Computed values

- orthorhombic SnGeSeTe (Pmc2₁, #26), freestanding sheet, 3 layers thick: DFT (PBE) (remark: doubtful) ionization potential 4.2 eV
- monoclinic SnSSe (P2₁/m, #11), freestanding sheet, 2 layers thick: PBE+D3(BJ) ionization potential 6.0 eV
- trigonal Li₂MnO₂ (P-3m1, #164), (0001) surface plane, film thickness 15.7 Å: DFT (PBEsol) ionization potential 1.7 eV
- rhombohedral PbBr₂ (R-3m, #166), freestanding sheet, 1 ML: rVV10 ionization potential 7.1 eV
- monoclinic Ga₄AlAs₄Sb (Cm, #8), (0 1 0) surface plane, film thickness 6.1 Å: DFT (PBEsol) ionization potential 5.0 eV
- CsO3Cl (Pmn21), (100) surface, 6.6 Å film: HSE06@PBE ionization potential 7.4 eV
- chalcopyrite MgSiN₂, (1 1 0) surface plane, film thickness 9.8 Å: HSE06@PBE ionization potential 6.2 eV
- tetragonal HfO₂ (P4₂/nmc, #137), (1 0 0) surface plane, film thickness 5.3 Å: DFT (PBE) ionization potential 4.6 eV
- trigonal WSSe (P-3m1, #164), freestanding sheet, 1 ML: PBE+D3(BJ) (remark: doubtful) ionization potential 5.7 eV
- GaAl₂Sb₃, film with its surfaces parallel to the (11-20) planes, thickness ≈ 9 Å, indexed as {110} in the underlying cubic cell: r2SCAN meta-GGA ionization potential 5.0 eV
- monoclinic HfSSe (C2/m, #12), freestanding sheet, 3 layers thick: DFT-LDA ionization potential 5.8 eV
- rhombohedral ScInO₃ (R-3, #148), (0001) surface plane, film thickness 14.3 Å: r2SCAN meta-GGA ionization potential 6.4 eV
- tetragonal KCdSb (P4/nmm, #129), (1 0 0) surface plane, film thickness 9.6 Å: DFT (PBEsol) ionization potential 3.2 eV
- α-TiNBr (Pmmn, #59), freestanding sheet, 2 layers thick: PBE+D3(BJ) ionization potential 6.2 eV
- zabuyelite (Li₂CO₃), (0 0 1) surface plane, film thickness 8.4 Å: DFT (PBE) ionization potential 6.0 eV
- orthorhombic TiSnO₄ (Cmmm, #65), (0 1 0) surface plane, film thickness 10.0 Å: DFT-LDA ionization potential 7.5 eV